* a-SiO2 with an OH site density of 4.1 sites/nm², bis(cyclopentadienyl)dimethylhafnium adsorbed on a full inhibitor layer of acetic acid (bound by AcOH + OH* → C2H3O2* + H2O; 3.4 per nm²), less one molecule per cell,, 1.45 nm² cell: transition-state theory on r2SCAN+rVV10 (remark: not checked against measurements; one patch of a glass that a learned potential made; the slab has a lower form; with estimated vibrations) Arrhenius desorption activation energy of the intact molecule at 250 °C 0.66 eV, log10 of the attempt frequency for molecular desorption in s⁻¹ at 250 °C 17.8, 150 °C rate constant for desorption as the intact molecule, as log10(k/s⁻¹) 9.9, 250 °C rate constant for desorption as the intact molecule, as log10(k/s⁻¹) 11.4, 350 °C rate constant for desorption as the intact molecule, as log10(k/s⁻¹) 12.4
* clean (110) facet of W, HfI4 adsorbed on a full inhibitor layer of aniline (bound by aniline → C6H6N* + ½ H2; 2.0 per nm²), less one molecule per cell,, 1.48 nm² cell: transition-state theory on r2SCAN+rVV10 (remark: not checked against measurements; with estimated vibrations) Arrhenius desorption activation energy of the intact molecule at 250 °C 4.56 eV, log10 of the attempt frequency for molecular desorption in s⁻¹ at 250 °C 18.8, 150 °C rate constant for desorption as the intact molecule, as log10(k/s⁻¹) -35.5, 250 °C rate constant for desorption as the intact molecule, as log10(k/s⁻¹) -25.1, 350 °C rate constant for desorption as the intact molecule, as log10(k/s⁻¹) -18.1
* β-Si3N4(0001) surface with OH and NH densities of 6.0 and 6.0 nm⁻², respectively, MoCl5 adsorbed on a full inhibitor layer of (dimethylamino)trimethylsilane (bound by SiMe3(NMe2) + H* → SiC3H9* + C2H7N; 2.0 per nm²), less one molecule per cell,, 1.50 nm² cell: transition-state theory on r2SCAN+rVV10 (remark: not checked against measurements; the slab has a lower form; with estimated vibrations) Arrhenius desorption activation energy of the intact molecule at 400 °C 1.37 eV, log10 of the attempt frequency for molecular desorption in s⁻¹ at 400 °C 17.6, 250 °C rate constant for desorption as the intact molecule, as log10(k/s⁻¹) 4.4, 400 °C rate constant for desorption as the intact molecule, as log10(k/s⁻¹) 7.4, 550 °C rate constant for desorption as the intact molecule, as log10(k/s⁻¹) 9.2
* clean (0001) facet of Ru, (cyclopentadienyl)trimethoxohafnium adsorbed on a full inhibitor layer of bis(dimethylamino)dimethylsilane (bound by SiMe2(NMe2)2 → SiC6H17N2* + ½ H2; 1.9 per nm²), less one molecule per cell,, 1.57 nm² cell: transition-state theory on rev-vdW-DF2//r2SCAN+rVV10 (remark: not checked against measurements; with estimated vibrations) Arrhenius desorption activation energy of the intact molecule at 250 °C 1.43 eV, 150 °C rate constant for desorption as the intact molecule, as log10(k/s⁻¹) 6.0, 250 °C rate constant for desorption as the intact molecule, as log10(k/s⁻¹) 9.3, 350 °C rate constant for desorption as the intact molecule, as log10(k/s⁻¹) 11.5
* hydroxylated ZrO2(-111) in the monoclinic phase, with 4.5 bridging OH/nm², bis(ethylcyclopentadienyl)ruthenium adsorbed on a full inhibitor layer of bis(dimethylamino)dimethylsilane (bound by SiMe2(NMe2)2 + H* → SiC4H12N* + C2H7N; 2.3 per nm²), less one molecule per cell,, 1.33 nm² cell: transition-state theory on HSE06-D3(BJ)//r2SCAN+rVV10 (remark: not checked against measurements; with estimated vibrations) Arrhenius desorption activation energy of the intact molecule at 250 °C 1.24 eV, 150 °C rate constant for desorption as the intact molecule, as log10(k/s⁻¹) 3.5, 250 °C rate constant for desorption as the intact molecule, as log10(k/s⁻¹) 6.3, 350 °C rate constant for desorption as the intact molecule, as log10(k/s⁻¹) 8.2
* clean (111) facet of Cu, bis(ethylcyclopentadienyl)ruthenium adsorbed on a full inhibitor layer of iodoethane (bound by EtI → C2H5* + I*; 2.7 per nm²), less one molecule per cell,, 1.48 nm² cell: transition-state theory on r2SCAN+rVV10 (remark: not checked against measurements; with estimated vibrations) Arrhenius desorption activation energy of the intact molecule at 250 °C 1.00 eV, log10 of the attempt frequency for molecular desorption in s⁻¹ at 250 °C 18.2, 150 °C rate constant for desorption as the intact molecule, as log10(k/s⁻¹) 6.2, 250 °C rate constant for desorption as the intact molecule, as log10(k/s⁻¹) 8.6, 350 °C rate constant for desorption as the intact molecule, as log10(k/s⁻¹) 10.1
* a-Ta2O5 with an OH site density of 4.7 sites/nm², MoO2Cl2 adsorbed on a full inhibitor layer of trimethoxy(propyl)silane (bound by Si(nPr)(OMe)3 + H* → SiC5H13O2* + CH4O; 1.6 per nm²), less one molecule per cell,, 1.27 nm² cell: transition-state theory on ωB97M-V//r2SCAN+rVV10 (remark: not checked against measurements; one patch of a glass that a learned potential made; the slab has a lower form; with estimated vibrations) Arrhenius desorption activation energy of the intact molecule at 400 °C 1.18 eV, 250 °C rate constant for desorption as the intact molecule, as log10(k/s⁻¹) 6.4, 400 °C rate constant for desorption as the intact molecule, as log10(k/s⁻¹) 8.9, 550 °C rate constant for desorption as the intact molecule, as log10(k/s⁻¹) 10.5
* amorphous Si2N2O with 1.7 NH2, 3.4 OH and 3.4 NH per nm², tetrakis(dimethylamido)hafnium adsorbed, 1.18 nm² cell: transition-state theory on r2SCAN+rVV10 (remark: not checked against measurements; crowded by its periodic images; one patch of a glass that a learned potential made; the adsorbed molecule has a nearly broken bond; the slab has a lower form) Arrhenius desorption activation energy of the intact molecule at 250 °C 1.40 eV, log10 of the attempt frequency for molecular desorption in s⁻¹ at 250 °C 24.4, 150 °C rate constant for desorption as the intact molecule, as log10(k/s⁻¹) 7.7, 250 °C rate constant for desorption as the intact molecule, as log10(k/s⁻¹) 10.9, 350 °C rate constant for desorption as the intact molecule, as log10(k/s⁻¹) 13.0
* Cu2O(100) slab with 5.6 bridge-bonded OH per nm² (native Cu oxide model), MoCl5 adsorbed on a full inhibitor layer of butanethiol (bound by BuSH + OH* → C4H9S* + H2O; 5.6 per nm²), 1.43 nm² cell: transition-state theory on rev-vdW-DF2//r2SCAN+rVV10 (remark: not checked against measurements; the adsorbed precursor is ionized, so this holds only at about one per cell; with estimated vibrations) Arrhenius desorption activation energy of the intact molecule at 400 °C 0.62 eV, 250 °C rate constant for desorption as the intact molecule, as log10(k/s⁻¹) 10.6, 400 °C rate constant for desorption as the intact molecule, as log10(k/s⁻¹) 11.9, 550 °C rate constant for desorption as the intact molecule, as log10(k/s⁻¹) 12.8
* bare TiN(100) slab, butyltrihydroxysilane adsorbed, 1.16 nm² cell: transition-state theory on rev-vdW-DF2//r2SCAN+rVV10 (remark: not checked against measurements) Arrhenius desorption activation energy of the intact molecule at 250 °C 1.66 eV, 150 °C rate constant for desorption as the intact molecule, as log10(k/s⁻¹) 1.7, 250 °C rate constant for desorption as the intact molecule, as log10(k/s⁻¹) 5.5, 350 °C rate constant for desorption as the intact molecule, as log10(k/s⁻¹) 8.1, 450 °C rate constant for desorption as the intact molecule, as log10(k/s⁻¹) 9.9
* amorphous Al2O3 with 7.2 OH per nm², C6H6 adsorbed, 1.11 nm² cell: transition-state theory on optB88-vdW//r2SCAN+rVV10 (remark: not checked against measurements; includes a surface proton's move; one patch of a glass that a learned potential made; the slab has a lower form) Arrhenius desorption activation energy of the intact molecule at 250 °C 0.63 eV, 150 °C rate constant for desorption as the intact molecule, as log10(k/s⁻¹) 7.6, 250 °C rate constant for desorption as the intact molecule, as log10(k/s⁻¹) 9.1, 350 °C rate constant for desorption as the intact molecule, as log10(k/s⁻¹) 10.0, 450 °C rate constant for desorption as the intact molecule, as log10(k/s⁻¹) 10.7
* native oxide of tungsten, modeled as amorphous WO3 with 4.1 OH per nm², MoO2Cl2 adsorbed on a full inhibitor layer of bis(dimethylamino)dimethylsilane (bound by SiMe2(NMe2)2 + 2 H* → SiC4H13N* + C2H7N; 2.0 per nm²), less one molecule per cell,, 1.46 nm² cell: transition-state theory on rev-vdW-DF2//r2SCAN+rVV10 (remark: not checked against measurements; one patch of a glass that a learned potential made; with estimated vibrations) Arrhenius desorption activation energy of the intact molecule at 400 °C 1.10 eV, 250 °C rate constant for desorption as the intact molecule, as log10(k/s⁻¹) 7.2, 400 °C rate constant for desorption as the intact molecule, as log10(k/s⁻¹) 9.6, 550 °C rate constant for desorption as the intact molecule, as log10(k/s⁻¹) 11.1
* a-HfO2 with an OH site density of 6.7 sites/nm², tetrakis(dimethylamido)hafnium adsorbed on a full inhibitor layer of pyrrole (bound by pyrrole + OH* → C4H4N* + H2O; 3.3 per nm²), less one molecule per cell,, 1.19 nm² cell: transition-state theory on HSE06-D3(BJ)//r2SCAN+rVV10 (remark: not checked against measurements; one patch of a glass that a learned potential made; with estimated vibrations) Arrhenius desorption activation energy of the intact molecule at 250 °C 1.29 eV, 150 °C rate constant for desorption as the intact molecule, as log10(k/s⁻¹) 3.6, 250 °C rate constant for desorption as the intact molecule, as log10(k/s⁻¹) 6.6, 350 °C rate constant for desorption as the intact molecule, as log10(k/s⁻¹) 8.6
* clean (111) facet of Pt, MoO2Cl2 adsorbed on a full inhibitor layer of 3-hexyne (bound by hexyne → C6H9* + ½ H2; 3.0 per nm²), 1.67 nm² cell: transition-state theory on rev-vdW-DF2//r2SCAN+rVV10 (remark: not checked against measurements; with estimated vibrations) Arrhenius desorption activation energy of the intact molecule at 400 °C 0.49 eV, 250 °C rate constant for desorption as the intact molecule, as log10(k/s⁻¹) 11.7, 400 °C rate constant for desorption as the intact molecule, as log10(k/s⁻¹) 12.8
* bare Mo(110), MoO2Cl2 adsorbed on a full inhibitor layer of methoxytrimethylsilane (bound by SiMe3(OMe) → SiC4H11O* + ½ H2; 2.6 per nm²), less one molecule per cell,, 1.54 nm² cell: transition-state theory on rev-vdW-DF2//r2SCAN+rVV10 (remark: not checked against measurements; with estimated vibrations) Arrhenius desorption activation energy of the intact molecule at 400 °C 4.91 eV, 250 °C rate constant for desorption as the intact molecule, as log10(k/s⁻¹) -29.1, 400 °C rate constant for desorption as the intact molecule, as log10(k/s⁻¹) -18.6, 550 °C rate constant for desorption as the intact molecule, as log10(k/s⁻¹) -11.9